crystal, space group, expt., method, remark, theoretical E_gap [eV]
Ruddlesden-Popper Ba2ZrO4, I4/mmm, -, hybrid DFT (HSE06), -, 4.6
Mg2Te3O8, C2/c, -, hybrid DFT (HSE06), -, 4.9
wurtzite ZnSe, -, "band gap 2.8 eV (wurtzite, 300 K, direct)", hybrid DFT (HSE06), -, 2.4
Na4HgTlSb, R3m, -, DFT-PBE, -, 0.0
Ga(NH3)2Cl3, C2/m, -, hybrid DFT (HSE06), -, 4.8
LiMg2AlO4, Cmmm, -, hybrid DFT (HSE06), -, 7.3
Nd3CuSnS7, P6_3, -, DFT (r2SCAN), 4f levels left out, 2.0
KTaTe2, P-6m2, -, HSE06+D3, -, 1.0
SrCo2O4, P2_1/m, -, r2SCAN+U, -, 2.8
MnBr3, P-31m, -, r2SCAN+rVV10, -, 0.0
Tl2CdAs2Te5, P3m1, -, hybrid DFT (HSE06), -, 0.5
beta-Na2S2, -, -, DFT (r2SCAN), -, 1.6
Hg6In4Ga, P4/mmm, -, DFT (r2SCAN), -, 0.0
Ac2Hg2TlGa5, P-4m2, -, DFT (r2SCAN), -, 0.0
ZnIr2Te4, Fd-3m, -, r2SCAN+rVV10, -, 0.7
Ca2ScNbO6, R3, -, G0W0 with spin-orbit coupling, -, 5.7
Li3BiF6, Fm-3m, -, hybrid DFT (HSE06), -, 5.7
Na7Au3O2, I4/mmm, -, hybrid DFT (HSE06), -, 1.9
Sr2RuH4, P4/mmm, -, DFT (r2SCAN), -, 0.0
K4SnO4, P-1, -, hybrid DFT (HSE06), -, 4.1
ScIrGe, Pnma, -, r2SCAN+rVV10, -, 0.0
TlPbCl3, R3c, -, DD-r2SCANH with spin-orbit coupling, -, 4.4
ZrTi2Tc2, I4/mmm, -, DFT (LDA), -, 0.0
AlI2Br, Cmc2_1, -, hybrid DFT (HSE06), -, 4.1
KBa2Bi3O9, P-3m1, -, hybrid DFT (HSE06), -, 0.0
MoBeB, P63/mmc, -, DFT-PBEsol, -, 0.0
CsPb2ClF4, R-3m, -, hybrid DFT (HSE06), -, 4.6
AgCuI2, I-42d, -, hybrid DFT (HSE06), -, 2.4
RbTlO(CO3), Pm, -, DD-r2SCANH with spin-orbit coupling, -, 3.0
Tl2SrI4, I4/mmm, -, hybrid DFT (HSE06), -, 2.8
InAlN2, Pmc21, "Al0.5In0.5N (alloy, wurtzite, P63mc): optical gap 2.56 eV (film, sputtered on sapphire, degenerate n-type 10^20-10^21 cm-3, Burstein-Moss shifted)", DD-RSH-CAM with spin-orbit coupling, -, 2.9
antiperovskite Na3HSe, -, -, hybrid DFT (HSE06), -, 3.8